DFT results

With r2SCAN meta-GGA, we obtain for InBi (P2/m) (P2/m order with 50% unlike pairs) a formation energy of 0.03 eV/atom.

With rev-vdW-DF2, we obtain for C₂HgN₂ (I-42d, No. 122) (remark: doubtful: it relaxed to a cell whose proportions differ from the given one's by over 8%) a mean electron effective mass of 1.06 m_e.

Calculations on the cobalt aluminum silicide Co₂AlSi (Fm-3m, No. 225) (spins antiparallel between neighbouring (111) planes) with DFT (PBEsol) yield a net magnetic moment of 0.00 μB/atom.

With rVV10, we obtain for CH₄As₂O (P-42₁m, No. 113) (P = 3 GPa) (remark: doubtful) a mean electron effective mass of 0.64 m_e.